First-principles data

r2SCAN meta-GGA predicts that interstitial H at the metastable form of the coincidence interface of Si-terminated NiSi2(111) with N-terminated TiN(111) (interfacial solute density of one atom per 0.88 nm², 7:12 surface cells in coincidence at 10.9°, TiN side strained by -2.8% and -2.8%) (remark: not checked against measurements; an idealized interface, with no sites tried inside the TiN; the clean interface may be only metastable; the conductor would break within itself first; the fracture surfaces are metastable) has an E_seg,FS (interstitial site in bulk NiSi2, solute on the NiSi2 fracture surface, negative if favourable) of -2.18 eV.